Calculated properties

Compound, System, Theory, Remark, Result
B impurity at the Σ9 (221)[1-10] symmetric tilt grain boundary in body-centered cubic Mo, solute concentration at the boundary of 1 atom/0.89 nm², RPBE, only its sign in r2SCAN was checked against measurements, Rice-Wang change in the work of separation per solute atom (negative if embrittling) (solute left where the cleavage finds it) 0.70 eV
Pb segregated at the Σ9 (221)[1-10] symmetric tilt grain boundary in fcc Cu, solute concentration at the boundary of 1 atom/0.77 nm², DFT (PBEsol), only its sign in r2SCAN was checked against measurements, Rice-Wang change in the work of separation per solute atom (negative if embrittling) (solute left where the cleavage finds it) -1.65 eV
Mn at the (11-22)[1-100] symmetric tilt grain boundary of hcp Ru, solute concentration at the boundary of 1 atom/0.95 nm², DFT (r2SCAN), only its sign was checked against measurements; the host has moments that may be an artifact, Rice-Wang change in the work of separation per solute atom (negative if embrittling) (solute at its most stable site on either fracture surface) -0.74 eV; change in the work of separation per area (solute at its most stable site on either fracture surface) -0.13 J/m²